Calculations on the reaction Ti-O + NH3 → Ti-NH2 + H-O of one molecule with one Ti-O bond in TiO<sub>2</sub> (amorphous) (single representative site, initially r(Ti–O) = 2.02 Å, 6 O on the attacked Ti, 3 Ti on the leaving O, angles to the bond 109°/129°, transition state) with r2SCAN+rVV10 (remark: a learned potential made the glass; other bonds change too; the attacked bond doesn't fully break) yield a net atomic charge on the attacked Ti (Bader) of 2.25 e, a net Bader charge on the departing O of -1.23 e, a Bader effective charge of the N atom originating from the molecule of -1.36 e and a net atomic charge of the transferred H from Bader analysis of 0.61 e. With r2SCAN on r2SCAN+rVV10 geometries, we obtain for an O atom (in OH; bonded to H, and to C of the surface; accepting an H bond from O, donating an H bond to O) of reacted H2O2 (split into OH (on Si) and CH4O (with CH3 from the slab, with no bond to the surface)) on amorphous SiO<sub>2</sub> with 4.1 Si-CH<sub>3</sub> groups/nm² (surface coverage 0.69 nm⁻²) (remark: one small patch, and a learned potential made the glass; other products may be lower) a ground-state Bader charge of O of -1.20 e, a QTAIM charge of O in the presence of the core hole, including the hole's charge of -0.80 e and a Bader electron gain ΔN of the adsorbate in response to core ionization (overestimates the transferred charge) of 0.32. Calculations on water-induced B–N bond scission in aqueous B(OH)<sub>2</sub>-NHSiH<sub>3</sub> (a molecular model of SiBN) (+3 explicit H2O, pure H2O, associative) with ωB97M-V/SMD//B3LYP-D4 (remark: this method missed its lab check) yield a largest free energy barrier at 25 °C measured from the reactants or any preceding minimum of 85.6 kJ mol⁻¹ and a log10 of the Eyring rate constant per bond (s⁻¹) in pure water at 25 °C of -2.2. With r2SCAN on r2SCAN+rVV10 geometries, we obtain for the reaction Si-N + H2 → Si-H + H-N of one molecule with one Si-N bond in Si<sub>2</sub>N<sub>2</sub>O (amorphous) (avg. over 3 typical bond sites) (remark: the same calculation in r2SCAN+rVV10 missed its lab check on reaction energies; a learned potential made the glass; at some sites the attacked bond doesn't fully break) a product-state energy with the free molecule plus empty glass as the zero of energy (negative = more stable) of 1.97 eV. With optB88-vdW on rev-vdW-DF2 geometries, we obtain for an ordered monolayer of the thiol C12H26S (R-SH → RS* + H*, R = dodecyl, H* on a surface anion) on adsorbate-free AlN(10-10) (coverage 3.24 molecules nm⁻², 1 per surface cell) (remark: this kind of calculation missed its lab check; such changes were mostly too negative) a vacuum level shift ΔE<sub>vac</sub> on coating, excluding band bending of -0.88 eV. Calculations on a free-standing (100) film of 6 cation layers cut from monoclinic (P21/c) ZrO2 (with 2 NH3 taken up on each face per 28 Å² cell) with r2SCAN+rVV10 (remark: not checked against measurements) yield a mean QTAIM charge of the cations in cation plane 1 from the surface (top and bottom averaged) of 2.61 e, a mean QTAIM charge of the cations in cation plane 2 from the surface (top and bottom averaged) of 2.67 e and a mean QTAIM charge of the cations in cation plane 3 from the surface (top and bottom averaged) of 2.67 e. With PBE0-D3(BJ)//ωB97X-D3(BJ), we obtain for GaHF⁻ formation by electron attachment to gas-phase GaH<sub>2</sub>F with loss of a neutral hydrogen atom (remark: not checked against measurements) a 0 K thermochemical threshold energy of 1.55 eV. With PBEsol, we obtain for Cl occupying an Al site at the coincidence-site-lattice Σ3 (112)[1-10] symmetric tilt boundary in L1_2 Al<sub>3</sub>Sc (one solute per 1.64 nm² of boundary area) (remark: not checked against measurements) a min E<sub>seg</sub> vs. substitutional solute in bulk Al<sub>3</sub>Sc (E<sub>seg</sub> < 0: segregation favored) of -1.27 eV. With r2SCAN ΔSCF on HSE06 geometries, we obtain for a Si atom (bonded to 3 O at 1.62 to 1.66 Å and 1 Si at 2.47 Å; 1.3 Å from the defect's centre; 5.6 Å into the amorphous SiO2 from the interface) at an O vacancy (charge 0; 5.6 Å into the amorphous SiO2 from the interface) in a stack of SiO<sub>2</sub> on Si<sub>0.75</sub>Ge<sub>0.25</sub>(001) biaxially strained to the Si lattice constant (remark: atoms' shifts narrowly missed their lab check; one small model of the interface; the alloy is an ordered stand-in; the frozen core made Si's shifts 12% too large in test molecules) a Si 2p BE shift vs. the same atom without the defect of -0.61 eV. Calculations on the reaction CaCl* + F* → Ca vacancy + CaFCl(g) at a top Ca atom (originally bonded to 7 F) on CaF<sub>2</sub>(111) (1.52 nm² slab cell) with RPBE//r2SCAN+rVV10 (remark: not checked against measurements) yield an E<sub>des</sub> of the etch product of 4.54 eV. With PBEsol + Boltzmann transport with a constant mean free path, we obtain for orthorhombic InNa<sub>2</sub> (space group C222<sub>1</sub>, #20) (r²SCAN meta-GGA geometry, axes labelled b, c, a from longest to shortest) (remark: not checked against measurements; its Fermi surface is small, so slight doping could change this greatly) a transverse orbital magnetoresistance Δρ/ρ at Bλ = 100 T nm (averaged over three axes) of 4.6 %, a transverse orbital magnetoresistance Δρ/ρ at Bλ = 1000 T nm (averaged over three axes) of 170 %, a longitudinal orbital MR (three-axis average, field × mean free path = 100 T nm) of 1.4 % and a longitudinal orbital MR (three-axis average, field × mean free path = 1000 T nm) of 14 %. With transition-state theory on optB88-vdW//r2SCAN+rVV10, we obtain for bis(ethylcyclopentadienyl)ruthenium adsorbed on a full inhibitor layer of 3-hexyne (bound by hexyne + H* → C6H11*; 2.5 per nm²) on amorphous HfO2 with 6.7 OH per nm² (1.19 nm² cell, gas at 10 Pa) (remark: not checked against measurements; one patch of a glass that a learned potential made; with estimated vibrations) a log10 θ<sub>eq</sub> of the intact molecule at 250 °C, neglecting reactions of -5.8.